Task: estimate the r2SCAN on HSE06 geometries result for a missing Al atom in theta-Al2O3 in C2/m, No. 12 (charge +2, spin 3/2, on the Al site with 4 O at a mean 1.77 Å, about C1 symmetry, nucleus: O with 1 O at 1.32 Å and 1 Al at 2.16 Å, 6.36 Å from the atom with the most spin) (remark: a lower, rearranged state exists; the state is in doubt; the ground state is unsure; in a test radical the isotropic part was over 25% off the all-electron value).
Answer: Fermi contact hyperfine coupling a_iso of ¹⁷O -28.4 MHz and axial component of the ¹⁷O hyperfine tensor, (A∥ − A_iso)/2 -33.8 MHz

Task: estimate the HSE06 hybrid DFT result for Al replacing Zr in HfZrO4 in Pc, No. 7 (polar orthorhombic phase, Hf and Zr in alternate (001) planes, charge 0, spin 1/2, about C1 symmetry, nucleus: O with 2 Zr at 2.00 to 2.26 Å and 1 Hf at 2.13 Å, 2.68 Å from the atom with the most spin) (remark: a lower, rearranged state exists).
Answer: Fermi contact hyperfine coupling a_iso of ¹⁷O -9.71 MHz, axial component of the ¹⁷O hyperfine tensor, (A∥ − A_iso)/2 -9.00 MHz, electric quadrupole interaction constant eQV_zz/h of O-17 1.68 MHz, quadrupole asymmetry parameter 0.52, atomic spin population (Voronoi partitioning) 0.050 electrons and spin-up minus spin-down s occupation in the atom's PAW sphere 0.002 electrons

Q: What does DD-PBE0 on HSE06 geometries give for a missing Mg atom in MgO (charge -1, spin 1/2, about C4v symmetry, nucleus: O with 5 Mg at 2.14 to 2.22 Å, with the most spin) (remark: HSE06, which gave the structure, may spread the hole too far)?
A: The Fermi contact hyperfine coupling a_iso of ¹⁷O is -53.5 MHz, the axial component of the ¹⁷O hyperfine tensor, (A∥ − A_iso)/2 is -124 MHz, the electric quadrupole interaction constant eQV_zz/h of O-17 is -15.7 MHz and the atomic spin population (Voronoi partitioning) is 0.840 electrons.

Task: estimate the r2SCAN on HSE06 geometries result for Au replacing Zn in ZnO (charge +2, spin 1/2, about Cs symmetry, nucleus: O with 3 Zn at 2.01 to 2.03 Å and 1 Au at 2.31 Å, with the most spin) (remark: in a test radical the isotropic part was over 25% off the all-electron value).
Answer: Fermi contact hyperfine coupling a_iso of ¹⁷O -69.8 MHz and axial component of the ¹⁷O hyperfine tensor, (A∥ − A_iso)/2 -62.7 MHz